First-principles data

| crystal | system | theory | remark | result |
|---|---|---|---|---|
| Hf0.5Zr0.5O2 in the tetragonal P42/nmc structure with Zn replacing 3.12% of the cations, charge-balanced by vacancies on 1.56% of the O sites | clamped to the polar phase's (001) plane at 0% biaxial strain, in its own lowest orientation, one quasi-random Zr16Hf15ZnO63 cell | r²SCAN+rVV10 | - | mean bond length of Zn 1.962 Å |
| (Zn, La) co-substituted perovskite BaTiO3 (1 Zn on Ti sites and 2 La on Ba sites per 8 formula units) | lowest arrangement found, stress-free, space group Cm | r²SCAN+rVV10 | not checked against measurements | mean bond length of Zn 2.097 Å; shortest bond of Zn 2.079 Å; effective coordination number of Zn 6; largest displacement of Zn from its ideal site 0.09 Å; largest displacement of O from its ideal site 0.16 Å |